DD-PBE0 on HSE06 geometries gives a complex of a Cl-on-O substitution and a Ta-on-Zr substitution in monoclinic zirconium dioxide (space group #14) (charge +1, spin 1/2, on the O site with 3 Zr at a mean 2.09 Å, about C1 symmetry, nucleus: Zr with 7 O at 2.05 to 2.26 Å, 3.49 Å from the atom with the most spin) (remark: hardly checked against measurements for such a metal; the isotropic part lacks core polarization) an axial hyperfine parameter b of ⁹¹Zr (defined by A∥ = a + 2b) of 0.60 MHz.
G0W0@ωB97X-D3(BJ)//ωB97X-D3(BJ) gives gaseous SOBr (name: bromooxosulfur) (remark: not checked against measurements) an electron binding energy of occupied level 13, numbered downward from the highest with degenerate levels taken together of 20.7 eV, an electron binding energy of occupied level 14, numbered downward from the highest with degenerate levels taken together of 21.5 eV, an electron binding energy of occupied level 15, numbered downward from the highest with degenerate levels taken together of 25.6 eV, an electron binding energy of occupied level 16, numbered downward from the highest with degenerate levels taken together of 32.6 eV and an electron binding energy of occupied level 17, numbered downward from the highest with degenerate levels taken together of 33.3 eV.
LAK with a full core hole on r²SCAN geometries gives an O atom (neighbours Ga at 1.87 Å (which has 4 O), Ga at 1.95 Å (6 O), In at 2.07 Å (5 O)) in melt-quenched amorphous InGaZnO4 (quench rate 3 K/ps) (non-defective cell, melt-quench realization 5, spectrum broadened by 1 eV, photon energies calibrated using the experimental ZnO peak) (remark: not checked against measurements; a learned potential made the glass) an O K-edge XANES peak height (absolute cross section, peak 1 of 4) of 1.04 Mb, an O K-edge absorption cross section at the 2nd of 4 peaks of 0.86 Mb, a peak absorption cross section σ_peak at the oxygen K edge (3rd peak out of 4) of 0.69 Mb and an O K-edge absorption cross section at the 4th of 4 peaks of 0.35 Mb.
PBEsol on HSE06 geometries predicts that a complex of an Al-on-Si substitution and a F-on-O substitution in zircon-type hafnium silicate (charge -1, spin 1/2, about Cs symmetry, nucleus: O with 1 Si at 1.60 Å and 2 Hf at 2.14 to 2.18 Å, 2.14 Å from the atom with the most spin) (remark: this charge is never the stable one) has a ¹⁷O Fermi contact term of 6.69 MHz, an anisotropic part b of the ¹⁷O hyperfine interaction (A∥ = a_iso + 2b) of -1.47 MHz and an atomic spin population (Voronoi partitioning) of 0.038 electrons.
r2SCAN predicts that a Zn atom (bonded to 4 O; 3.24 Å from the defect) at interstitial H (charge -1; as a hydroxyl; nearest metals Ga at 2.5 Å, Ga at 2.8 Å, Ga at 2.8 Å, Ga at 2.8 Å and Zn at 3.2 Å) in amorphous Ga-Zn mixed oxide with a molar Ga-to-Zn ratio of 5:1 (remark: not checked against measurements; a learned potential made the glass; metals trap two of the electrons; without the cell's charged background, about 0.2 eV higher per unit of positive charge; with the core hole its sign may differ) has an initial-state zinc 1s core-electron binding energy minus its mean value in the film without defects of 0.49 eV and an initial-state contribution to the Zn 1s binding energy shift, referenced to the same atom with no defect present of 0.12 eV.
r2SCAN predicts that the 12 O atoms (those within 4 Å of the defect) at interstitial H (charge -1; as H on metal; nearest metals Zn at 1.7 Å, Ga at 1.9 Å, Zn at 2.4 Å, Ga at 2.5 Å and In at 3.4 Å) in amorphous 1:2:1 indium-gallium-zinc oxide (remark: not checked against measurements; a learned potential made the glass; usually not the lowest form at this charge; without the cell's charged background, about 0.2 eV higher per unit of positive charge) has a mean initial-state chemical shift in O 1s binding energy with respect to the same sites in the defect-free host of -0.14 eV.
PBE0-D3(BJ)//ωB97X-D3(BJ) predicts that TiFI3 + HI → TiI4 + HF (gas-phase protonolysis) (remark: the same calculation in ωB97M-V missed its lab check on activation energies) has a ΔH‡(298 K) relative to separated reactants on the singlet surface of 56.3 kJ mol⁻¹.
r²SCAN+rVV10//rev-vdW-DF2 predicts that (CH3)3CNH2 adsorbed on Pt(111) (remark: the same calculation in rev-vdW-DF2 missed its lab check) has an adsorbate binding energy (negative = attractive) of -1.82 eV and a formation energy relative to CH4(g), NH3(g) and H2(g) of 1.11 eV.
r²SCAN on HSE06 geometries predicts that a complex of an As antisite on the Ga site and a B-on-Ga substitution in ZB gallium arsenide (q = +1, S = 1/2, approximate Cs symmetry) has a N↑ − N↓ summed over all As atoms of 0.86 electrons, a N↑ − N↓ summed over all B atoms of 0.02 electrons and a N↑ − N↓ summed over all Ga atoms of 0.12 electrons.
rev-vdW-DF2 gives Ru in place of one Si atom 2.1 Å below the Sc-terminated ScSi(010) surface (axes c < a < b) (remark: run without spin, though it may be magnetic) a h_Ru above the clean-surface top atomic plane of -1.97 angstrom, a Ru off-centering distance of 0.11 angstrom, a minimum Ru–Si interatomic distance of 2.47 angstrom, a minimum Ru–Sc interatomic distance of 2.73 angstrom, a net charge on ruthenium (Bader partitioning) of -1.93 e and a maximum host-atom displacement of 0.08 angstrom.
HSE06 on r²SCAN geometries gives P-4m2 Si3Ge with 3.8×10²⁰ Sn atoms/cm³ occupying 1.04% of the Si positions (ordered (non-random) alloy, ordered array of neutral dopants, site adjacent to 2 Si and 2 Ge atoms, undoped-host r2SCAN cell, site point group C2v, SOC off) (remark: not checked against measurements; another form is close in energy, and other methods may prefer it) an energy of the conduction valley at 0.33 of the way from Γ to Z relative to the band edge in the undoped host of 0.180 eV and a doped-minus-undoped energy of the conduction valley at 0.33 of the way from Γ to Z relative to the conduction band edge of 0.001 eV.
DD-PBE0 gives substitutional Cl on the O site in amorphous In-Zn-O (In:Zn = 5:1) (in place of an O atom that had three In nearest neighbors at 2.04, 2.07 and 2.11 Å) (remark: a learned potential made the glass; not checked against measurements; one site in one model; one of its charges may have a lower form; it settled at another place or with other bonds) a (1+/1-) charge transition level below the CBM of -1.87 eV.
r²SCAN ΔSCF gives an Al atom (bonded to 3 O at 1.79 to 1.91 Å and 2 Mo at 2.66 to 2.97 Å; 2.3 Å into the amorphous Al2O3 from the electrode's outer plane) in a stack of amorphous Al2O3 between Mo(110) electrodes (remark: atoms' shifts narrowly missed their lab check; one small model of the interface; the stack has a lower, rebuilt form; the oxide's binding energies are probably too high) a Fermi-level-referenced Al 2p binding energy (calibrated with one measured line) of 73.58 eV.
DD-PBE0 on HSE06 geometries predicts that Lu on Hf's site next to interstitial Cu in monoclinic HfO2 (space group P21/c) (charge -1, spin 1/2, about C1 symmetry, nucleus: Hf with 7 O at 2.03 to 2.28 Å, 4.31 Å from the atom with the most spin) (remark: hardly checked against measurements for such a metal; this charge is never the stable one; the orbital term is left out, and may be large; the isotropic part lacks core polarization) has a ¹⁷⁷Hf Fermi contact hyperfine interaction of 42.0 MHz and a ¹⁷⁷Hf anisotropic hyperfine parameter b (A∥ = a + 2b) of 1.21 MHz.
HSE06 gives a complex of an Al-on-Y substitution and a Zr-on-Y substitution in C-type yttria (lowest-energy configuration for each charge state) (remark: not checked against measurements) a relaxation volume in charge state +1 with the Fermi level at the valence band maximum of -15.4 Å3, a charge-state +1 relaxation volume, Fermi level pinned to the conduction band edge of -10.8 Å3, a lowest (most negative or least positive) strain derivative of the formation energy among defect orientations, (001) biaxial tension, charge state +1, Fermi level at the valence band maximum of 128 meV/%, a maximum dE_f/dε over defect orientations for biaxial tensile strain in the (001) plane, q = +1, EF at the VBM of 163 meV/%, a lowest slope of formation energy vs. tensile strain among defect orientations, uniaxial stress along [110], charge +1, Fermi level at the valence band maximum of -20 meV/% and a formation energy change per unit tensile strain under [110] uniaxial stress, highest value over orientations, q = +1, EF at the valence band maximum of 123 meV/%.
HSE06 predicts that a normal Si-O bond in the near-interface region of the HfO2/Si(001) stack (0.1 Å into the Si from interface 2, the lower (001) face of Si against HfO2, total charge 0, reaction: Si-O + H2 → Si-H + H-O) (remark: one path at one site in one model; not checked against measurements) has an EIS − E(site⁰) − E(H2, gas) of 0.27 eV and an ETS − E(site⁰) − E(H2, gas) of 2.62 eV.